DFT results

We ran r²SCAN on NaLiZnGeSe4 in Pc, No. 7 (remark: doubtful: the cell and its end members may not have kept one structure) and found that its energy of mixing from Li2ZnGeSe4 and Na2ZnGeSe4 in the Pc structure is 20.84 meV/atom.